DFT results

We ran DFT-PBEsol on BaSr2Y4O9 (R3) and found that its static εr is 17.6.

We ran DFT-PBEsol on trigonal strontium titanium tin oxide Sr3Ti2SnO9 (P-3m1) (-1.2% uniaxial strain along [11-20]) and found that its static εr is 118.7.

When trigonal tin carbide SnC (P3m1) (+1.6% biaxial strain in the (0001) plane) is calculated with DFT-PBEsol (remark: doubtful), the static εr is 14.5.

When tetragonal Ba2H2BrI (P4mm) is calculated with r²SCAN+D3(BJ), the static εr is 9.4.

When Sr3La3P3Te2Se (Cm) is calculated with DFT-r2SCAN, the static εr is 18.0.

When tetragonal magnesium cadmium zinc oxide MgCdZn2O4 (P-42m) is calculated with DFT-PBEsol (remark: doubtful), the static εr is 9.7.

When monoclinic Pt2K4Se3S (C2) is calculated with DFT-r2SCAN, the static εr is 8.9.

When unstrained V2O5 (Pmmn) is measured, the static permittivity is 13.84. When alpha-V2O5 (+3% biaxial strain in the (100) plane, other dimensions held) is calculated with DFT-PBEsol, the static εr is 17.8.

We ran r²SCAN+D3(BJ) on tetragonal Cu2CaSiS4 (I-42m) (+1.6% uniaxial strain along [100]) and found that its static εr is 10.4.

We ran DFT-r2SCAN on As4SiS8 (F-43m) (at 2 GPa) and found that its static εr is 25.5.

When Ga4Te3Se3 (P1) (at 4 GPa) is calculated with DFT-r2SCAN, the static εr is 11.9.

We ran DFT-PBEsol on orthorhombic strontium calcium nitride SrCaN12 (F222) and found that its static εr is 7.1.